Simulation summary

Ca9(HTe)(OH)17 [Cm] / r2SCAN+rVV10 / mean atomic volume: 12 Å3/atom
W2MoSe6 [P63/mcm] / r2SCAN+rVV10 / mean atomic volume: 21 Å3/atom
Y6Mg3O2N2H2Se6 [P-1] / r²SCAN / mean atomic volume: 18 Å3/atom
Hf3Ru2Sn2 [I4/mmm] / r²SCAN / mean atomic volume: 20 Å3/atom
GdZr6MoO16 [C2] / r²SCAN / mean atomic volume: 12 Å3/atom
SrCeGd11Cu3O24 [P1] / HSE / mean atomic volume: 14 Å3/atom
LaUSe2 [R-3m] / r²SCAN / mean atomic volume: 27 Å3/atom
Ta6NiPd [Pm-3] / r²SCAN / mean atomic volume: 17 Å3/atom
RbAg7Al7MoF32 [P1] / r²SCAN / mean atomic volume: 12 Å3/atom
MgNi8Pt19Ag6Au2 [P-3m1] / r²SCAN / mean atomic volume: 15 Å3/atom
Ac3Ni4Rh2B6C3 [I4/mmm] / r²SCAN / mean atomic volume: 13 Å3/atom
CsTi15B24Sb6 [P-31m] / r2SCAN+rVV10 / mean atomic volume: 13 Å3/atom
Ni7CuSi4 [P-62m] / r²SCAN / mean atomic volume: 11 Å3/atom
PaOI3 [Cmcm] / r2SCAN+rVV10 / mean atomic volume: 35 Å3/atom
TlCu2GeTe4 [I-42m] / r2SCAN+rVV10 / mean atomic volume: 30 Å3/atom
Mg5Cd24GeSe30 [C2] / HSEsol / mean atomic volume: 28 Å3/atom
W4As [P4/nmm] / r²SCAN / mean atomic volume: 17 Å3/atom
Ca2NiO4 [Cmce] / r²SCAN / mean atomic volume: 11 Å3/atom
Hf3MoTe3O2F16 [C2] / r2SCAN+D4 / mean atomic volume: 17 Å3/atom
HfTe2 [P-3m1] / optB86b-vdW / mean atomic volume: 30 Å3/atom
CsLu3Zr2N6 [P-3m1] / r²SCAN / mean atomic volume: 14 Å3/atom
Ti6Hg7N3 [R-3m] / r²SCAN / mean atomic volume: 17 Å3/atom
PtSnF6 [R-3] / r²SCAN / mean atomic volume: 14 Å3/atom
Mg3Si2Se6 [P-31c] / r2SCAN+rVV10 / mean atomic volume: 23 Å3/atom